{"compound": "amorphous InGaZnO4 of low density (4.75 g/cm³)", "system": "Zn atom (bonded to 4 O; 2.48 Å from the defect) at interstitial H (charge -1; as a hydroxyl; nearest metals Zn at 2.5 Å, In at 2.9 Å, Ga at 3.3 Å, Ga at 3.4 Å and Zn at 3.6 Å)", "method": "r²SCAN", "remark": "such values missed their lab check; a learned potential made the glass; it may ionize in a larger cell; metals trap two of the electrons, and in HSE06 such forms are almost never as stable as charge +1; the sign means little, as η is near 1", "C_Q(⁶⁷Zn) [MHz]": 19.5, "electric field gradient asymmetry parameter": 0.94}